RPBE-D3(0) on r2SCAN+rVV10 geometries run on one HCl molecule on freestanding N-doped porous graphene (pore of one missing six-atom ring, 6 substitutional N atoms at the rim) (remark: r2SCAN+rVV10 missed its lab check on the few such cases measured; partly strain, at r2SCAN+rVV10's lattice constant) finished: energy of the penetration transition state with respect to the free gas = 0.88 eV, permeation barrier from the physisorbed state = 1.35 eV
r2SCAN+rVV10 run on one NH3 molecule on free-standing monolayer h-BN with a ten-atom hole (two fused rings) whose 8 rim atoms each carry one H, the relaxed defect's two sides differ, and one is called the upper (remark: r2SCAN+rVV10 missed its lab check on the few such cases measured; a lower path may be missing; only a gas that has settled in a well meets a barrier) finished: energy of the penetration transition state with respect to the free gas = -0.060 eV
RPBE-D3(0) on r2SCAN+rVV10 geometries run on individual Ar atom on a suspended single-layer h-BN membrane with an isolated nitrogen monovacancy, the relaxed defect's two sides differ, and one is called the upper (remark: r2SCAN+rVV10 missed its lab check on the few such cases measured; partly strain, at r2SCAN+rVV10's lattice constant) finished: energy of the penetration transition state with respect to the free gas = 9.01 eV, barrier to pass through the sheet from its physisorption well on the upper side = 9.09 eV